Calculated properties

At the r²SCAN level, RbAsF4 (space group C2/c) shows a formation energy from the elements of -2.55 eV per atom.